Computed values

PET-MAD-S 1.6 (machine-learned potential) predicts that CsRbCdZnF6 (space group F-43m) has a transverse acoustic velocity v_T in polycrystalline form of 2.435 km/s and a Θ_D (elastic) of 322.6 K.
DFT-PBEsol predicts that silver rhodium tin sulfide (AgRhSnS4) (space group Imma) has a transverse acoustic velocity v_T in polycrystalline form of 2.487 km/s and a Θ_D (elastic) of 307.2 K.
DFT (r2SCAN) predicts that TiSi (space group Cmcm) has a transverse acoustic velocity v_T in polycrystalline form of 4.769 km/s and a Θ_D (elastic) of 641.6 K.
hybrid DFT (HSE06) gives Y2CrN (space group R-3m) a transverse acoustic velocity v_T in polycrystalline form of 2.925 km/s and a Θ_D (elastic) of 350.9 K.
hybrid DFT (HSE06) predicts that Ba8PdPtP2 (space group C2/m) has a transverse acoustic velocity v_T in polycrystalline form of 1.111 km/s and a Θ_D (elastic) of 101.3 K.
DFT-PBEsol predicts that InAlB2N4 (space group Pm) has a transverse acoustic velocity v_T in polycrystalline form of 4.978 km/s and a Θ_D (elastic) of 794.1 K.
DFT-PBEsol gives Sc4Te5Se (space group C2) a transverse acoustic velocity v_T in polycrystalline form of 2.173 km/s and a Θ_D (elastic) of 237.4 K.
DFT-PBEsol predicts that Mg4Te3Se (space group P-43m) has a transverse acoustic velocity v_T in polycrystalline form of 1.828 km/s and a Θ_D (elastic) of 194.0 K.
DFT (r2SCAN) predicts that scandium indium aluminum nitride (ScIn2AlN4) (space group P2/m) has a transverse acoustic velocity v_T in polycrystalline form of 4.336 km/s and a Θ_D (elastic) of 638.7 K.
PET-MAD-S 1.6+D3(BJ) (machine-learned potential) gives Cs4K2Rb2SeS3 (space group Fmm2) a transverse acoustic velocity v_T in polycrystalline form of 1.295 km/s and a Θ_D (elastic) of 125.5 K.
MACE-MPA-0 (machine-learned potential) gives strontium gold bismuth antimonide (Sr4Au4Bi3Sb) (space group P-43m) a transverse acoustic velocity v_T in polycrystalline form of 1.255 km/s and a Θ_D (elastic) of 134.5 K.
MACE-MPA-0 (machine-learned potential) gives Al2Ga2GeSb2Te (space group C2) a transverse acoustic velocity v_T in polycrystalline form of 2.266 km/s and a Θ_D (elastic) of 246.2 K.
hybrid DFT (HSE06) predicts that CaLaIrGa (space group Amm2) has a transverse acoustic velocity v_T in polycrystalline form of 1.895 km/s and a Θ_D (elastic) of 215.6 K.
DFT-PBEsol gives lanthanum iron nickel oxide (La2FeNiO6) (space group R-3) a transverse acoustic velocity v_T in polycrystalline form of 2.344 km/s and a Θ_D (elastic) of 353.7 K.
PET-OMat-S (machine-learned potential) gives Nb2MoW intermetallic (space group Ama2) a transverse acoustic velocity v_T in polycrystalline form of 2.326 km/s and a Θ_D (elastic) of 301.2 K.
MACE-MPA-0+D3(BJ) (machine-learned potential) gives magnesium aluminum gallium oxide (Mg2AlGa3O8) (space group R-3m) a transverse acoustic velocity v_T in polycrystalline form of 4.046 km/s and a Θ_D (elastic) of 619.2 K.
MACE-MPA-0 (machine-learned potential) predicts that Mn3W3Si2 (space group R32) has a transverse acoustic velocity v_T in polycrystalline form of 3.053 km/s and a Θ_D (elastic) of 429.1 K.
DFT-PBEsol predicts that Cd2Sn2AsP2Sb (space group C2) has a transverse acoustic velocity v_T in polycrystalline form of 2.116 km/s and a Θ_D (elastic) of 232.5 K.
HSEsol gives Fe2Co3Si (space group P-3m1) a transverse acoustic velocity v_T in polycrystalline form of 4.042 km/s and a Θ_D (elastic) of 601.4 K.
rigid-ion Morse (force field) predicts that Zn4SiGeO8 (space group F-43m) has a transverse acoustic velocity v_T in polycrystalline form of 4.007 km/s and a Θ_D (elastic) of 622.8 K.
DFT-PBEsol predicts that strontium calcium palladium oxide (SrCaPd2O6) (space group Amm2) has a transverse acoustic velocity v_T in polycrystalline form of 3.421 km/s and a Θ_D (elastic) of 502.6 K.
DFT-PBEsol gives CoNi5 intermetallic (space group P4/mmm) a transverse acoustic velocity v_T in polycrystalline form of 3.509 km/s and a Θ_D (elastic) of 534.2 K.
PET-OMat-S (machine-learned potential) predicts that WNi2Pt2 (space group C2/m) has a transverse acoustic velocity v_T in polycrystalline form of 2.365 km/s and a Θ_D (elastic) of 329.9 K.
PET-MAD-S 1.6 (machine-learned potential) gives Ti2VMo9 intermetallic (space group Immm) a transverse acoustic velocity v_T in polycrystalline form of 2.887 km/s and a Θ_D (elastic) of 385.9 K.
PET-MAD-S 1.6 (machine-learned potential) predicts that Ca4RuIrRh2N4 (space group Fmmm) has a transverse acoustic velocity v_T in polycrystalline form of 2.947 km/s and a Θ_D (elastic) of 390.6 K.
PET-OMAD-S+D3(BJ) (machine-learned potential) predicts that Cd4Zn2Se3STe2 (space group C2) has a transverse acoustic velocity v_T in polycrystalline form of 1.522 km/s and a Θ_D (elastic) of 172.0 K.
DFT-PBEsol predicts that strontium lanthanum tantalum oxide (Sr2LaTaO6) (space group C2/m) has a transverse acoustic velocity v_T in polycrystalline form of 2.700 km/s and a Θ_D (elastic) of 366.5 K.
DFT-PBEsol gives CrLi8 intermetallic (space group I4/mmm) a transverse acoustic velocity v_T in polycrystalline form of 2.752 km/s and a Θ_D (elastic) of 343.4 K.
PET-OMat-S (machine-learned potential) gives Ni9FeSn2 intermetallic (space group Immm) a transverse acoustic velocity v_T in polycrystalline form of 2.618 km/s and a Θ_D (elastic) of 378.7 K.
PET-OMAD-S (machine-learned potential) gives Sr2Mg2SiGe (space group Pmc21) a transverse acoustic velocity v_T in polycrystalline form of 2.993 km/s and a Θ_D (elastic) of 336.6 K.
DFT-PBEsol gives Pb2FeO2F2 (space group I4/mmm) a transverse acoustic velocity v_T in polycrystalline form of 2.011 km/s and a Θ_D (elastic) of 272.9 K.
DFT-PBEsol gives rubidium lanthanum scandium sulfide (Rb2LaScS4) (space group P2/m) a transverse acoustic velocity v_T in polycrystalline form of 2.650 km/s and a Θ_D (elastic) of 293.3 K.